First-principles data

According to DFT-r2SCAN, the (10-10) facet of rhombohedral W3Ti (R-3m) has a surface energy of 3.4 J/m². At the DFT-r2SCAN level, the (010) facet of orthorhombic InCd2AsS2 (Imm2) shows a surface energy of 0.4 J/m². According to r2SCAN+rVV10, the (001) facet of orthorhombic Cs3AsTe4 (Pnma) has a surface energy of 0.2 J/m². At the DFT-r2SCAN level, the (001) facet of monoclinic Al4Os8Ge3Si6 (C2/c) (remark: may be polar) shows a surface energy of 2.0 J/m². At the r2SCAN+rVV10 level, the (130) facet of tetragonal In4GeTe5 (I4/m) shows a surface energy of 0.4 J/m². According to DFT-r2SCAN, the (110) facet of cubic Be4Cu3Ni (Im-3m) (nonmagnetic calculation) has a surface energy of 2.0 J/m². At the DFT-r2SCAN level, the (110) surface of HfTa2ReOsB2 (Amm2) shows a surface energy of 3.0 J/m². At the DFT-r2SCAN level, the (20-23) surface of ScRh2In (P63/mmc) shows a surface energy of 1.4 J/m². At the DFT-r2SCAN level, the (114) facet of TiAl3-type Pt3Ta shows a surface energy of 2.3 J/m². According to r2SCAN+U+rVV10, the (01-12) facet of trigonal V5MnCl12 (P-3m1) has a surface energy of 0.5 J/m². According to DFT-PBEsol, the (103) facet of orthorhombic InNi2P (Pmmn) (nonmagnetic calculation) has a surface energy of 1.2 J/m². At the DFT-r2SCAN level, the (11-1) surface of Ba3Al6Si2O16 (P1) shows a surface energy of 1.2 J/m². According to DFT-r2SCAN, the (012) facet of orthorhombic Sn4AlCsGe (Fdd2) has a surface energy of 0.5 J/m². At the DFT-r2SCAN level, the (111) facet of monoclinic CdCu2SiTeS3 (Cm) shows a surface energy of 0.4 J/m². At the DFT-PBEsol level, the (221) facet of cubic IrMo6Si (Pm-3) shows a surface energy of 3.2 J/m². According to DFT-r2SCAN, the (11-20) surface of La5Si3O13 (P63/m) has a surface energy of 0.8 J/m².